Calculated properties

Al(CH3)2Cp adsorbed on Al/Co-terminated CoAl(110)
functional: RPBE//rev-vdW-DF2
remark: the same calculation in rev-vdW-DF2 missed its lab check; some starts fell apart, so it may be short-lived
formation energy (against Al(CH3)2Cp(g)): 0.13 eV
E_form (ref. Al(s), CH4(g), H2(g)): 7.94 eV

SiH2Cl adsorbed on Si-terminated C54-TiSi2(111) precovered with 17.6 Ti per nm², 1.36 nm² cell
functional: rev-vdW-DF2
remark: this method missed its lab check on clean surfaces; the program warned about an electronic state; an adsorbed state may be short-lived
formation energy referenced to gas-phase SiH4, HCl and H2: -3.48 eV
coverage-induced change in adsorption energy from the clean surface (positive if weaker): -2.13 eV

Si-terminated HfSi(210) slab with CH3CH2CH2 adsorbed (bulk axes b < c < a)
functional: RPBE//rev-vdW-DF2
remark: the same calculation in rev-vdW-DF2 missed its lab check
formation energy relative to CH4(g) and H2(g): 2.69 eV

Si-terminated TiSi(210) slab with TiBr2 adsorbed (bulk axes b < c < a)
functional: r2SCAN+rVV10//rev-vdW-DF2
remark: the same calculation in rev-vdW-DF2 missed its lab check
E_form (ref. Ti(s), HBr(g), H2(g)): -4.30 eV

F_i defect in amorphous In-Ga oxide, cation ratio In:Ga = 1:2, site of a three-coordinate fluoride anion at charge -1, F bound to two In atoms at 2.11 and 2.46 Å and one Ga at 2.12 Å, Fermi energy at the conduction band edge, with respect to ½F2
functional: hybrid DFT (HSE06)
remark: a learned potential made the glass; not checked against measurements; one site in one model
ΔEf (charge -1): -3.20 eV

AlClI adsorbed on the Al-terminated Al3Ta(110) surface
functional: optB88-vdW//rev-vdW-DF2
remark: the same calculation in rev-vdW-DF2 missed its lab check
E_f (vs. Al(s), HCl(g), HI(g), H2(g)): -3.43 eV

oxygen vacancy (V_O) in the vicinity of the Si2N2O/Si(001) interface, 1.8 Å into a-Si2N2O from interface 2, 2 Si neighbors, EF = E_VBM(Si), O2 molecule reference
functional: HISS
remark: one site in one model; a lower state of another sort isn't counted; not checked against measurements
ΔEf, charge state +1: 5.19 eV

atomic Rh adsorbed on Rh(111)
functional: optB88-vdW//rev-vdW-DF2
remark: the same calculation in rev-vdW-DF2 missed its lab check
formation energy relative to Rh(s): 1.47 eV

Si monovacancy near the interface between Si4O5N2 and Si(001), 0.6 Å into the Si from interface 2, at a site bonded to 2 O + 2 Si, Fermi level at the VBM of Si, against Si
functional: HISS
remark: one site in one model; a nearby site is lower; a lower state of another sort isn't counted; the defect moves or rebonds away from this site; includes a wider rearrangement of the stack; probably a metastable form; not checked against measurements
ΔEf, charge state -2: 6.16 eV

MoCpN adsorbed on Mo(110)
functional: r2SCAN+rVV10//rev-vdW-DF2
remark: the same calculation in rev-vdW-DF2 missed its lab check
E_f (vs. Mo(s), CH4(g), NH3(g), H2(g)): 3.93 eV

interstitial O in amorphous In-Ga-Zn oxide (In:Ga:Zn = 4:1:1), at a site where it rests at charge 0 as a peroxide ion, with O bonded to Zn at 2.04 Å, In at 2.20 Å, In at 2.46 Å, and O bonded to In at 2.10 Å, In at 2.35 Å, Fermi level at the conduction band minimum, against ½O2
functional: hybrid DFT (HSE06)
remark: a learned potential made the glass; not checked against measurements, and a related check on crystals missed; a single hole may be bound too weakly; one site in one model
ΔEf (charge -1): 0.77 eV

Al(CH3)2ClF adsorbed on the Al/Rh-terminated RhAl(110) surface
functional: RPBE//rev-vdW-DF2
remark: the same calculation in rev-vdW-DF2 missed its lab check
formation energy referenced to solid Al and gas-phase CH4, HCl, HF and H2: -1.34 eV